| Compound | Symmetry | System | Functional | Remark | Result |
|---|---|---|---|---|---|
| bare tetragonal SrTiO3(001), SrO-ended | - | ordered monolayer of the sulfonic acid C12H26O3S (R-SO3H → RSO3* + H*, R = dodecyl, H* on a surface anion) | optB88-vdW on rev-vdW-DF2 geometries | this kind of calculation missed its lab check | surface density that minimises the energy per adsorbed molecule (2.2, 3.3 and 4.95 compared) 3.30 molecules/nm² |
| Al8As7Sb | F-43m | Ru at the Al position (Ru_Al), an ordered alloy, on the 16e site with 3 As + 1 Sb neighbours at a mean 2.49 Å | r2SCAN with HSE06 band edges | - | 0–0 transition energy for hole capture starting from charge state 0 0.90 eV; reorganization energy for hole capture by the q = 0 defect 0.17 eV; mean phonon energy of the q → q + 1 hole-capture transition with q = 0 30 meV; S (Huang–Rhys, lower bound) for h⁺ capture at q = 0 5.6; classical barrier for nonradiative hole capture in charge state 0 0.80 eV; PL FWHM (300 K, hole capture, initial charge 0) 0.23 eV |
| aqueous reaction [Fe(C3H2O4)2(H2O)2]⁻ + C3H2O4²⁻ → [Fe(C3H2O4)3]³⁻ + 2 H2O | - | ligand, in any protonation state: malonate | r2SCAN-D4/SMD//B3LYP-D4 with no outer waters | the same calculation in ωB97M-V/SMD missed its lab check; the method's mean absolute error on like measurements is 10.1 log units | log10 K_assoc at T = 25 °C 12.9 |
| amorphous ternary oxide containing indium and gallium in a mole ratio of 2 to 1 | - | O atom (bonded to 3 In; 3.51 Å from the defect) at interstitial H (charge -1; as a hydroxyl; nearest metals In at 2.5 Å, Ga at 2.6 Å, In at 2.6 Å, In at 2.7 Å and In at 3.3 Å) | DFT (r2SCAN) | such values missed their lab check; a learned potential made the glass; metals trap two of the electrons, and in HSE06 such forms are almost never as stable as charge +1 | nuclear quadrupole coupling constant C_Q of ¹⁷O 4.32 MHz; asymmetry parameter of the nuclear quadrupole interaction 0.39 |
| protolytic elimination of CH3OH from Si(OCH3)4 + CH3CH2OH to form Si(OCH2CH3)(OCH3)3 in the gas phase | - | - | r2SCAN-D4//ωB97X-D3(BJ) | the same calculation in ωB97M-V missed its lab check on activation energies | Δ‡H at 298 K (singlet PES, referenced to separated reactants) 70.6 kJ mol⁻¹ |
| hydroxylated monoclinic HfO2(001), with 7.6 bridging OH per nm² | - | band of the antisymmetric Hf-O stretch of OH bonded to two Hf (mixed with the symmetric Hf-O stretch of OH bonded to two Hf; bend of OH bonded to two Hf; 4 modes per cell), 1.1 nm² cell | HSE06-D3(BJ) | - | average bond length for the stretching mode 2.150 Å |
| amorphous oxide with a metal composition of In:Ga:Zn = 1:4:1 | - | In atom (bonded to 5 O; 2.42 Å from the defect) at interstitial H (charge -1; as a hydroxyl; nearest metals In at 2.4 Å, Ga at 2.5 Å, Ga at 2.7 Å, In at 2.8 Å and In at 2.8 Å) | HSE06 on r2SCAN geometries | such values missed their lab check, which had only other elements; a learned potential made the glass; metals trap two of the electrons, and in HSE06 such forms are almost never as stable as charge +1; includes a lasting rearrangement of the glass | C_Q (e²qQ/h) of ¹¹⁵In 246 MHz |
| atomic fluorine occupying a subsurface interstice of silicon/titanium-terminated Ti5Si3(0001) | - | 2.1 F atoms/nm², most stable site up to 2.15 Å deep | RPBE on rescaled rev-vdW-DF2 geometries | the same calculation in rev-vdW-DF2 missed its lab check on pure metals; not fully relaxed; reference state: not fully relaxed | E_rel with respect to F_ads 1.68 eV |
| Co(CH2CHCH2)(CO)3 adsorbed on the mixed cobalt/silicon-terminated (100) face of CoSi already carrying 20.5 cobalt adatoms per square nanometer | - | 1.56 nm² cell | r2SCAN+rVV10//rev-vdW-DF2 | the same calculation in rev-vdW-DF2 missed its lab check on clean surfaces; the energy of spin polarization is rev-vdW-DF2's; an adsorbed state may be short-lived; it may split as it lands; the slab's lower magnetic state isn't used | adsorbate binding energy (negative = attractive) -5.10 eV |
| an As vacancy near the interface of pseudomorphic In0.5Al0.5As on In0.5Ga0.5As(001) | - | 6.6 Å into the In0.5Ga0.5As from interface 1, at a site bonded to 2 Ga + 2 In | hybrid DFT (HSE06) | one site in one model; a metastable level; this method missed its lab check | +3/+2 trap level above the In0.5Ga0.5As valence band edge 0.00 eV; (+3/+2) charge transition level below the CBM of In0.5Ga0.5As 0.51 eV; +3/+2 trap level above the In0.5Al0.5As valence band edge 0.22 eV; (+3/+2) charge transition level below the CBM of In0.5Al0.5As 1.11 eV |
| amorphous ternary oxide containing indium and gallium in a mole ratio of 1 to 1 | - | Ga atom (bonded to 5 O; 3.48 Å from the defect) at an O vacancy with one H 2.1 Å away (charge -1; as H on metal; the missing O was bonded to 1 In and 2 Ga; the metals nearest to the vacant site are Ga at 1.4 Å, In at 1.7 Å, Ga at 2.5 Å, Ga at 3.4 Å and Ga at 3.4 Å) | DFT (r2SCAN) | such values missed their lab check; a learned potential made the glass; the structure isn't a minimum in HSE06; metals trap two of the electrons, and in HSE06 such forms are almost never as stable as charge +1 | gallium-71 quadrupolar coupling C_Q 24.5 MHz; asymmetry parameter of the nuclear quadrupole interaction 0.72 |
| Se-substituted GaAlAs2 (P-4m2, 1.56% of As atoms replaced, dopant density 3.4×10²⁰ cm⁻³) | - | ordered alloy, periodic array of neutral dopants, at the undoped r2SCAN lattice, no spin-orbit coupling | LAK on r2SCAN geometries | not checked against measurements | band velocity renormalization v/v_undoped at the Fermi surface (corrected for Brillouin-zone folding) 0.99; spectral weight retained by the unfolded band at EF 91 %; projection of the band onto Se atoms at the Fermi surface 2.7 %; Fermi-surface band character from the original atom on the dopant site, before substitution 0.6 % |
| SiO2(101) (α-cristobalite, 4.9 single silanols/nm²) | - | reaction O-SiH(OH)2* + H2O → O-Si(OH)3* + H2 (co-reactant's ligand exchange; following O-H* + SiH(NMe2)3 → O-SiH(NMe2)2* + HNMe2 and then O-SiH(NMe2)2* + H2O → O-SiH(NMe2)(OH)* + HNMe2 and then O-SiH(NMe2)(OH)* + H2O → O-SiH(OH)2* + HNMe2; the grafted Si is bonded to one O of the surface), 1.63 nm² cell | RPBE//r2SCAN+rVV10 | r2SCAN+rVV10 missed its lab check on barriers; a higher saddle may lie on the way | activation energy Ea measured from the adsorbed state 1.80 eV; ETS relative to the separated reactants 1.40 eV; reverse energy barrier from the product state before desorption 2.09 eV |
| polar orthorhombic (Pca21) ZrO2 with Mg on 6.25% of the cation sites and compensating vacancies on 3.12% of the O sites | - | (001) film at 0% biaxial strain, one quasi-random Zr30Mg2O62 cell, uniform polarization reversal through the tetragonal structure | r2SCAN+rVV10 | not checked against measurements; the polar phase is strongly distorted; probably an upper bound | energy barrier for polarization reversal 15.1 meV per formula unit |
| all-amorphous HfO2-on-In3GaZn2O8 stack | - | interstitial O (charge -2; 0.8 Å into the amorphous In3GaZn2O8 from the interface; nearest its centre are O at 0.0 Å, Zn at 2.0 Å and Zn at 2.0 Å) in a stack | PBEsol on HSE06 geometries | atoms' shifts narrowly missed their lab check; one small model of the interface; includes a wider rearrangement of the stack | initial-state O 1s XPS shift produced by the defect at a single atomic site 3.3 Å from its center -0.39 eV; initial-state Ga 2p XPS shift produced by the defect at a single atomic site 3.3 Å from its center -0.29 eV; initial-state O 1s XPS shift produced by the defect at a single atomic site 3.5 Å from its center -0.48 eV |
| wurtzite AlN | - | H-Ga pair (H_i–Ga_Al), charge 0, spin 1/2, about Cs symmetry, nucleus: N with 3 Al at 1.88 to 1.92 Å, 1 Ga at 1.95 Å and 1 H at 2.12 Å, 2.12 Å from the atom with the most spin, mean of 2 alike | hybrid DFT (HSE06) | this charge is never the stable one | a_iso(¹⁴N) 11.6 MHz; nitrogen-14 anisotropic hyperfine parameter (A∥ − a)/2 3.43 MHz; e²Qq/h (¹⁴N) 0.91 MHz; nuclear quadrupole coupling asymmetry η 0.33; Voronoi spin population of the atom 0.060 electrons; Ns↑ − Ns↓ in the atom's PAW sphere 0.005 electrons |